HSEsol run on Ba2HfOS3 (Immm, no. 71), (010) surface plane, slab thickness = 12.4 Å finished: calculated smallest direct gap = 2.225 eV